Computed values

| formula | case | functional | remark | thermochemical threshold energy at 0 K [eV] |
|---|---|---|---|---|
| the gas-phase dissociative electron attachment e⁻ + NiCl2(NH3) → NiCl(NH3)⁻ + Cl | - | CCSD(T)//ωB97X-D3(BJ) | not checked against measurements; a ground state's spin is unsure | 2.79 |
| gas-phase dissociative ionization e⁻ + n-C4H10 → nBu⁺ (rearranged) + H + 2 e⁻ | parent molecule: butane | PBE0-D3(BJ)//ωB97X-D3(BJ) | - | 11.17 |
| ionizing electron–NiO(OH) collision in the gas phase that yields the NiO cation, a neutral OH fragment and 2 free electrons | - | B2GP-PLYP-D3(BJ)//ωB97X-D3(BJ) | not checked against measurements | 12.15 |
| dissociative electron ionisation of an isolated BiF₃ molecule into BiF₂⁺, atomic fluorine and 2 outgoing electrons | - | ωB97M-V//ωB97X-D3(BJ) | not checked against measurements | 13.10 |
| the gas-phase dissociative ionization e⁻ + Bi(OMe)3 → Bi(OMe)2 + OCH3⁺ (rearranged) + 2 e⁻ | - | CCSD(T)//ωB97X-D3(BJ) | not checked against measurements | 10.00 |
| gas-phase ion-pair formation e⁻ + n-C5H12 → nPr⁺ (rearranged) + C2H5⁻ + e⁻ | parent molecule: pentane | ωB97M-V//ωB97X-D3(BJ) | not checked against measurements | 11.04 |
| gas-phase dissociative ionization e⁻ + SiMeCl2 → SiCl2⁺ + CH3 + 2 e⁻ | - | ωB97M-V//ωB97X-D3(BJ) | not checked against measurements | 11.53 |
| gas-phase dissociative electron attachment e⁻ + Ru(allyl)Br(CO)3 → RuBr(CO)3⁻ + allyl | - | B2GP-PLYP-D3(BJ)//ωB97X-D3(BJ) | not checked against measurements | -0.37 |
| gas-phase dissociative electron attachment e⁻ + GeCp(OH) → Ge(OH)⁻ + Cp | - | r²SCAN-D4//ωB97X-D3(BJ) | not checked against measurements | 2.01 |
| gas-phase ion-pair formation e⁻ + AlMe2(vinyl) → AlMe(vinyl)⁺ + CH3⁻ + e⁻ | - | ωB97M-V//ωB97X-D3(BJ) | not checked against measurements | 9.66 |
| gas-phase dissociative ionization e⁻ + FeCp(SiH3)(CO) → FeCp(CO) + SiH3⁺ + 2 e⁻ | - | ωB97M-V//ωB97X-D3(BJ) | not checked against measurements | 10.00 |
| gas-phase dissociative electron attachment e⁻ + TiEtCl → TiCl + C2H5⁻ | - | PBE0-D3(BJ)//ωB97X-D3(BJ) | not checked against measurements | 2.85 |